orthorhombic Sr₅Sn₂Sb₆ (Pbam, no. 55) by r2SCAN+rVV10 -> ΔH_f -0.93 eV per atom
tetragonal Nb₆NiPd (I4/mmm, no. 139) by r²SCAN -> magnetic moment 0.00 Bohr magnetons per atom
triclinic Ta₂VF₁₂ (P1̄, no. 2) by r2SCAN+U+rVV10 -> effective hole mass 7° away from the [11̄0] direction 14 mₑ
tetragonal W₂Ru₅AlB₂ (P4/mbm, no. 127) by r²SCAN -> ΔH_f -0.40 eV per atom
orthorhombic CaTi₂IrO₈ (Cmmm, no. 65) by r²SCAN -> cohesion energy calculated with SO coupling 5.79 eV per atom
Cs2CaYbBi2 (P-4m2) by r2SCAN+rVV10 -> ΔE_hull 1 meV per atom, cohesion energy 2.73 eV per atom, calculated density 5.64 g/cm3, heat of formation with spin-orbit effects included -0.853 eV per atom
monoclinic NiSnP (P2₁/c, no. 14) by r²SCAN -> ε_2 at 3 eV excluding the intraband (Drude) term 24, ε_2 at 5 eV excluding the intraband (Drude) term 9.5
orthorhombic Rh₂Sn (Pnma, no. 62), 119Sn Mössbauer spectrum by r²SCAN -> Sn isomer shift relative to CaSnO₃ or SnO₂ 1.38 mm/s, Mössbauer quadrupole splitting of tin -0.84 mm/s, principal EFG component V_zz at the Sn site 10.1 ×10²¹ V/m², (V_xx − V_yy)/V_zz at the Sn site 0.13
tetragonal Ti₂CoGa₂ (I4₁/amd, no. 141) by r²SCAN -> number of electrons in occupied 3d states per Ti atom 2.9, centroid of the occupied Ti 3d PDOS (E_F = 0) -2.09 eV, number of electrons in occupied 3d states per Co atom 7.9, centroid of the occupied Co 3d PDOS (E_F = 0) -2.29 eV, number of electrons in occupied 4s states per Ga atom 1.1, centroid of the occupied Ga 4s PDOS (E_F = 0) -7.29 eV
C12H8B2I2 (C2/m) by r2SCAN+rVV10 -> CBM effective mass 1.30 mₑ
tetragonal Fe₂NiAu (P4/mmm, no. 123) by r²SCAN -> G 81.2 GPa, Young's modulus 212 GPa, ν 0.30, calculated density 11.7 g/cm3, bulk modulus 179 GPa, universal anisotropy factor A_U 1.4
cubic RuPt₇ (Fm3̄m, no. 225) by r²SCAN -> volume per atom 15.2 Å³ per atom
ScFeRh4Al2 (P4/mmm) by r²SCAN (remark: metallic, and in good metals electrons carry most of the heat) -> B/G 1.96, longitudinal wave velocity 6.27 km s⁻¹, sound velocity v_T (shear mode) 3.45 km s⁻¹, average speed of sound 3.85 km s⁻¹, θ_Debye 475 K, κ_min 1.3 W/(m·K)
rhombohedral CaNbN₂ (R3̄m, no. 166) by r²SCAN -> ε_2 at 3 eV excluding the intraband (Drude) term 7.2, ε_2 at 5 eV excluding the intraband (Drude) term 5.1
triclinic Fe₇Ni₅P₄ (P1, no. 1) by r²SCAN -> number of electrons in occupied 3d states per Fe atom 6.8, centroid of the occupied Fe 3d PDOS (E_F = 0) -2.76 eV, number of electrons in occupied 3d states per Ni atom 8.9, centroid of the occupied Ni 3d PDOS (E_F = 0) -2.41 eV, number of electrons in occupied 3p states per P atom 3.9, centroid of the occupied P 3p PDOS (E_F = 0) -5.92 eV
orthorhombic YbOsB₂ (Pnma, no. 62) by r²SCAN -> modulus of the Yb atomic spin moment with SO coupling 0.13 μB
trigonal TlBiNiCl₆ (P312, no. 149) by r2SCAN+U+rVV10 -> hole eff. mass (ab plane) 2.5 mₑ, c-axis hole effective mass 2.5 mₑ
Cs2O (P-3m1) by r2SCAN+rVV10 -> ΔE_hull 0.0 meV per atom, cohesion energy 2.66 eV per atom, calculated density 4.81 g/cm3; vs lab value: Cs2O (R-3m): cohesive energy = 179 kcal/mol (298 K), density = 4.65 g/cm³
monoclinic SiO₂ (Cm, no. 8) by r²SCAN -> first-neighbor distance r(Si–O) 1.60 angstrom
cubic V₆GaAs (Pm3̄, no. 200) by r²SCAN -> volume-normalized absorption cross section of a small nanosphere in water (400–700 nm) 10 μm²/μm³, volume-normalized absorption cross section of a small nanosphere in water (700–1350 nm) 3.6 μm²/μm³
monoclinic RbHgInI₂ (C2/m, no. 12) by r2SCAN+rVV10 -> average volume of rubidium atoms by Bader partitioning 29.5 Å³, average volume of mercury atoms by Bader partitioning 32.2 Å³, average volume of indium atoms by Bader partitioning 28.6 Å³, average volume of iodine atoms by Bader partitioning 51.6 Å³
triclinic CuH₂C₁₀O₄F₁₂ (P1̄, no. 2) by r2SCAN+rVV10 -> C45 -4.1 GPa, C46 0.8 GPa, C56 -1.2 GPa
MgGa2Se4 (R-3m) by r2SCAN with spin–orbit coupling -> valence-band spin splitting Δ_v 0.00 meV, spin-splitting coefficient α_VB 0.00 eV Å, conduction-band spin splitting Δ_c 0.00 meV, spin-splitting coefficient α_CB 0.00 eV Å
orthorhombic NaBa₅Pd₂ (Immm, no. 71) by r²SCAN -> number of electrons in occupied 5p states per Ba atom 6.0, centroid of the occupied Ba 5p PDOS (E_F = 0) -14.47 eV, number of electrons in occupied 4d states per Pd atom 9.7, centroid of the occupied Pd 4d PDOS (E_F = 0) -2.83 eV
Mg2Pd3Zn (Cmmm) by r²SCAN -> first-neighbor distance r(Pd–Zn) 2.64 angstrom, first-neighbor distance r(Mg–Pd) 2.67 angstrom
CaLa2N (R3m) by r2SCAN+rVV10 -> principal EFG component V_zz at the Ca site -1.47 ×10²¹ V/m², (V_xx − V_yy)/V_zz at the Ca site 0.00, size of the Ca NMR quadrupolar coupling C_Q 1.45 MHz, highest zero-field quadrupole resonance frequency of the Ca nuclei 0.311 MHz, principal EFG component V_zz at the N site 0.07 ×10²¹ V/m², (V_xx − V_yy)/V_zz at the N site 0.00
tetragonal CaAuGa₅ (P4/mmm, no. 123) by r²SCAN -> principal EFG component V_zz at the Ca site 0.32 ×10²¹ V/m², (V_xx − V_yy)/V_zz at the Ca site 0.00, size of the Ca NMR quadrupolar coupling C_Q 0.312 MHz, highest zero-field quadrupole resonance frequency of the Ca nuclei 0.067 MHz
hexagonal LaCeBr₆ (P6̄, no. 174) by r2SCAN+U -> opposite-spin valence band edge below the VBM 0.56 eV, energy of the other spin channel's band edge above the conduction band minimum 0.89 eV
triclinic TlMn(SO₄)₂ (P1̄, no. 2) by r2SCAN+U shifted to the HSE06 gap -> refractive index in the long-wavelength limit 1.82, ion-clamped dielectric constant 3.31, index of refraction at 589 nm 1.89, birefringence in the long-wavelength limit 0.158, Δn(589 nm) 0.225, Abbe number 12
tetragonal NH₄CsI₂ (I4₁/amd, no. 141) by r2SCAN shifted to the HSE06 gap with spin–orbit coupling -> refractive index in the long-wavelength limit 1.71, ion-clamped dielectric constant 2.93, index of refraction at 589 nm 1.75, birefringence in the long-wavelength limit 0.013, Δn(589 nm) 0.014, Abbe number 25
FeTi3S6 (R-3) by r²SCAN -> mean Fe spin moment together with the spin it induces in its surroundings 2.27 μB
triclinic C₆H₈BaO₁₀S₂ (P1̄, no. 2) by HSE06 -> theoretical band gap E_g 4.33 eV